First-principles data

According to DFT-r2SCAN, a Zn atom (bonded to 4 O; 2.81 Å from the defect) at an O vacancy holding one H (charge +1; as H on metal; the missing O was bonded to 2 In and 2 Zn; nearest metals In at 1.9 Å, In at 2.4 Å, Zn at 2.8 Å, Zn at 2.8 Å and Zn at 3.0 Å) in a-InGaZnO4 obtained at a quenching rate of 270 K ps⁻¹ (remark: such values missed their lab check; a learned potential made the glass) has a ⁶⁷Zn quadrupolar coupling constant C_Q of 18.9 MHz and an electric-field-gradient (EFG) asymmetry η of 0.44.

At the LAK on r²SCAN geometries level, a Zn atom (bonded to 5 O at 2.03 to 2.09 Å) in amorphous In-Ga-Zn oxide (In:Ga:Zn = 1:1:2) (defect-free, quenched sample 2) (remark: such values missed their lab check; a learned potential made the glass) shows a ⁶⁷Zn quadrupolar coupling constant C_Q of 18.5 MHz.